Computed values

orthorhombic AuCs2O4Pd (space group Amm2), neutral palladium-site vacancy, periodic cell with 32 atoms | DFT (r2SCAN) | mean outward shift of the defect site's first shell of neighbours 0.238 Å | largest shift of a host atom 0.311 Å
monoclinic copper diphosphide (space group P21/c), neutral copper antisite on the phosphorus site (5-fold site), periodic cell with 24 atoms | DFT (PBEsol) | mean outward shift of the defect site's first shell of neighbours 0.126 Å | largest shift of a host atom 0.376 Å
tetragonal Cu4GeP3Sr2 (space group P-4m2), neutral strontium-site vacancy, periodic cell with 40 atoms | DFT (r2SCAN) | mean outward shift of the defect site's first shell of neighbours -0.066 Å | largest shift of a host atom 0.155 Å
LaRhGa (space group P4/nmm), neutral Rh-on-La antisite, 24-atom cell | DFT (r2SCAN) | mean outward shift of the defect site's first shell of neighbours -0.069 Å | largest shift of a host atom 0.289 Å
rhombohedral As6Ga5In2P (space group R3m), neutral indium-site vacancy (site 2 of 2), periodic cell with 42 atoms | DFT (r2SCAN) | mean outward shift of the defect site's first shell of neighbours -0.383 Å | largest shift of a host atom 0.482 Å
ZrCu9In2 (space group R-3m), neutral In vacancy, 36-atom cell | DFT (r2SCAN) | mean outward shift of the defect site's first shell of neighbours -0.023 Å | largest shift of a host atom 0.221 Å
CuGa4AlO8 (space group F-43m), neutral Ga vacancy, 28-atom cell | DFT (r2SCAN) | mean outward shift of the defect site's first shell of neighbours 0.174 Å | largest shift of a host atom 0.277 Å
orthorhombic AsF6H2LiO (space group Imma), neutral hydrogen-site vacancy, periodic cell with 44 atoms | DFT (r2SCAN) | mean outward shift of the defect site's first shell of neighbours 0.235 Å | largest shift of a host atom 0.235 Å
orthorhombic Al2La3O9Ti (space group Cmmm), neutral oxygen-site vacancy (site 3 of 4), periodic cell with 30 atoms | DFT (r2SCAN) | mean outward shift of the defect site's first shell of neighbours 0.045 Å | largest shift of a host atom 0.149 Å
tetragonal Ag3Al4Ca2Mg (space group P-4m2), neutral aluminum antisite on the calcium site, periodic cell with 30 atoms | DFT (PBEsol) | mean outward shift of the defect site's first shell of neighbours -0.102 Å | largest shift of a host atom 1.721 Å
orthorhombic N4Ti2VZr (space group F222), neutral nitrogen-site vacancy (next to 3 Ti, 1 V and 2 Zr), periodic cell with 32 atoms | DFT (r2SCAN) | mean outward shift of the defect site's first shell of neighbours 0.044 Å | largest shift of a host atom 0.123 Å
trigonal Pt2S3Se3Ta (space group P3m1), neutral sulfur antisite on the selenium site (site 2 of 3), periodic cell with 36 atoms | r²SCAN+D3(BJ) | mean outward shift of the defect site's first shell of neighbours -0.040 Å | largest shift of a host atom 0.042 Å